Calculated properties

When Cr2IrRh (Cmmm, orthorhombic) is calculated with r2SCAN, the elastic stiffness constant C44 is 164 GPa, the elastic stiffness constant C55 is 75.5 GPa and the elastic stiffness constant C66 is 164 GPa.

When Ba2GaZn (P21/m, monoclinic) is calculated with r2SCAN, the elastic stiffness constant C11 is 43.8 GPa, the elastic stiffness constant C12 is 5.5 GPa, the elastic stiffness constant C13 is 22.8 GPa, the elastic stiffness constant C22 is 66.7 GPa, the elastic stiffness constant C23 is 3.6 GPa and the elastic stiffness constant C33 is 46.1 GPa.

When Fe2Si2U (I4/mmm, tetragonal) is calculated with r2SCAN, the elastic stiffness constant C11 is 156 GPa, the elastic stiffness constant C12 is 146 GPa, the elastic stiffness constant C13 is 85.1 GPa, the elastic stiffness constant C33 is 174 GPa, the elastic stiffness constant C44 is 63.8 GPa and the elastic stiffness constant C66 is 85.5 GPa.

We ran r2SCAN on As4Hf3Ni2Pd2 (Pm, monoclinic) and found that its elastic stiffness constant C46 is 2.8 GPa.

We ran r2SCAN on Hf2N4NbZr (P2/m, monoclinic) and found that its elastic stiffness constant C11 is 490 GPa, its elastic stiffness constant C12 is 161 GPa, its elastic stiffness constant C13 is 193 GPa, its elastic stiffness constant C22 is 494 GPa, its elastic stiffness constant C23 is 193 GPa and its elastic stiffness constant C33 is 430 GPa.

When AgInS4Sn (Imma, orthorhombic) is calculated with r2SCAN, the elastic stiffness constant C44 is 34.7 GPa, the elastic stiffness constant C55 is 38.1 GPa and the elastic stiffness constant C66 is 12.8 GPa.

When C9H11Cu2N15 (P-1, triclinic) is calculated with r2SCAN+rVV10, the elastic stiffness constant C24 is -7.1 GPa, the elastic stiffness constant C25 is -5.1 GPa, the elastic stiffness constant C26 is -0.6 GPa, the elastic stiffness constant C34 is -4.0 GPa, the elastic stiffness constant C35 is -7.6 GPa and the elastic stiffness constant C36 is 3.5 GPa.

We ran r2SCAN+rVV10 on AsSe2Te (P1, triclinic) and found that its elastic stiffness constant C11 is 10.3 GPa, its elastic stiffness constant C12 is 7.5 GPa, its elastic stiffness constant C13 is 3.4 GPa, its elastic stiffness constant C22 is 30.1 GPa, its elastic stiffness constant C23 is 10.1 GPa and its elastic stiffness constant C33 is 14.2 GPa.

When Cu2TiZr3 (P4mm, tetragonal) is calculated with r2SCAN, the elastic stiffness constant C11 is 186 GPa, the elastic stiffness constant C12 is 67.3 GPa, the elastic stiffness constant C13 is 96.9 GPa, the elastic stiffness constant C33 is 162 GPa, the elastic stiffness constant C44 is 63.5 GPa and the elastic stiffness constant C66 is 37.4 GPa.

We ran r2SCAN+rVV10 on BiPr (P4/mmm, tetragonal) (remark: elastically unstable) and found that its elastic stiffness constant C11 is 116 GPa, its elastic stiffness constant C12 is 32.4 GPa, its elastic stiffness constant C13 is 32.0 GPa, its elastic stiffness constant C33 is 119 GPa, its elastic stiffness constant C44 is -6.5 GPa and its elastic stiffness constant C66 is 36.8 GPa.

When Ga2Pd2ScY (P-3m1, trigonal) is calculated with r2SCAN, the elastic stiffness constant C11 is 202 GPa, the elastic stiffness constant C12 is 105 GPa, the elastic stiffness constant C13 is 66.4 GPa, the elastic stiffness constant C33 is 107 GPa, the elastic stiffness constant C44 is 31.0 GPa and the elastic stiffness constant C14 is 3.0 GPa.

We ran r2SCAN+U on orthorhombic FeLaO3 (Pnma, orthorhombic) and found that its elastic stiffness constant C44 is 94.1 GPa, its elastic stiffness constant C55 is 78.2 GPa and its elastic stiffness constant C66 is 99.3 GPa.

We ran r2SCAN on ScInS2 (P63/mmc) and found that its elastic stiffness constant C11 is 95.8 GPa, its elastic stiffness constant C12 is 29.2 GPa, its elastic stiffness constant C13 is 27.3 GPa, its elastic stiffness constant C33 is 110 GPa and its elastic stiffness constant C44 is 24.6 GPa.

When LaZn12 (I4/mmm, tetragonal) is calculated with r2SCAN, the elastic stiffness constant C11 is 193 GPa, the elastic stiffness constant C12 is 28.4 GPa, the elastic stiffness constant C13 is 53.5 GPa, the elastic stiffness constant C33 is 145 GPa, the elastic stiffness constant C44 is 58.5 GPa and the elastic stiffness constant C66 is 53.3 GPa.

When BaF6Mg (C2/m, monoclinic) is calculated with r2SCAN, the elastic stiffness constant C44 is 8.8 GPa, the elastic stiffness constant C55 is 48.2 GPa, the elastic stiffness constant C66 is 8.8 GPa, the elastic stiffness constant C15 is -8.4 GPa, the elastic stiffness constant C25 is -1.5 GPa and the elastic stiffness constant C35 is -12.5 GPa.

We ran r2SCAN on AsCHfTi (P-3m1, trigonal) and found that its elastic stiffness constant C11 is 272 GPa, its elastic stiffness constant C12 is 108 GPa, its elastic stiffness constant C13 is 134 GPa, its elastic stiffness constant C33 is 325 GPa, its elastic stiffness constant C44 is 154 GPa and its elastic stiffness constant C14 is -13.9 GPa.

When FeGaMn4 (C2/m, monoclinic) is calculated with r2SCAN, the elastic stiffness constant C46 is -4.7 GPa.

We ran r2SCAN on AlCu2Zn3 (Fddd, orthorhombic) and found that its elastic stiffness constant C44 is 56.9 GPa, its elastic stiffness constant C55 is 24.9 GPa and its elastic stiffness constant C66 is 28.7 GPa.

We ran r2SCAN+U on Ba2NiO6Ru (R-3m, rhombohedral) and found that its elastic stiffness constant C11 is 189 GPa, its elastic stiffness constant C12 is 92.0 GPa, its elastic stiffness constant C13 is 73.6 GPa, its elastic stiffness constant C33 is 228 GPa, its elastic stiffness constant C44 is 33.8 GPa and its elastic stiffness constant C14 is -1.4 GPa.

We ran r2SCAN on B2NdOs2 (Fddd, orthorhombic) and found that its elastic stiffness constant C44 is 45.3 GPa, its elastic stiffness constant C55 is 62.7 GPa and its elastic stiffness constant C66 is 94.0 GPa.

When SrGa2(P2O7)2 (P-1) is calculated with r2SCAN, the elastic stiffness constant C44 is 58.6 GPa, the elastic stiffness constant C55 is 58.6 GPa, the elastic stiffness constant C66 is 37.2 GPa, the elastic stiffness constant C14 is 3.8 GPa, the elastic stiffness constant C15 is -15.0 GPa and the elastic stiffness constant C16 is 19.2 GPa.

When Cr2NRh2 (R-3m, rhombohedral) is calculated with r2SCAN, the elastic stiffness constant C11 is 401 GPa, the elastic stiffness constant C12 is 105 GPa, the elastic stiffness constant C13 is 111 GPa, the elastic stiffness constant C33 is 463 GPa, the elastic stiffness constant C44 is 109 GPa and the elastic stiffness constant C14 is 19.3 GPa.

When Pd3S4V (P-43m, cubic) is calculated with r2SCAN (remark: elastically unstable), the elastic stiffness constant C11 is 65.3 GPa, the elastic stiffness constant C12 is 34.0 GPa and the elastic stiffness constant C44 is -10.1 GPa.

We ran r2SCAN on AsPTiZr (P63mc, hexagonal) and found that its elastic stiffness constant C11 is 217 GPa, its elastic stiffness constant C12 is 82.7 GPa, its elastic stiffness constant C13 is 93.9 GPa, its elastic stiffness constant C33 is 244 GPa and its elastic stiffness constant C44 is 126 GPa.